First-principles data

Q: What does DFT (PBEsol) give for NbMn2MgO6 (P1, no. 1)?
A: The lowest optical phonon at the zone centre (negative if imaginary) is 142.6 cm⁻¹.

Q: What does AK13 give for Ca3GeO5 (P-43m, no. 215)?
A: The theoretical band gap is 4.85 eV.